## Co16O48SiZn15 [P1]
HSE results
volume: 9.9 Å³/atom

## La12O24Sn2SrTc [P-1]
r²SCAN results
bulk modulus: 114 GPa

## AsKNi2O7Ti [R-3]
r2SCAN+U+rVV10 results
calculated least direct gap: 3.22 eV

## WRh3 [P63/mmc], (30-31) surface
r²SCAN results
work function: 4.90 eV

## PbCu3O4 [Pm-3n]
r2SCAN+U results
volume: 11.6 Å³/atom

## CoNiTe4 [P2/m]
r²SCAN results
shear modulus: 31 GPa
Young's modulus: 79 GPa

## Ta17Ti8W7 [Fm-3m]
r²SCAN results
bulk modulus: 183 GPa

## MnSc2Mo2O12 [Pbcn], (100) surface
r²SCAN results
ionization energy: 7.13 eV

## ordered MoSe1.5S0.5 [R3m]
r²SCAN results
volume: 21.1 Å³/atom

## Mg4TaNbN6 [C2]
r²SCAN results
density: 6.06 g/cm³
energy above competing phases: 9 meV/atom
cohesive energy: 5.44 eV/atom

## half-Heusler IrSnTa
r²SCAN results
energy of formation: -0.62 eV/atom

## Cu2HfO4Sr [P2/c]
r²SCAN results
net moment: 0.00 μB/atom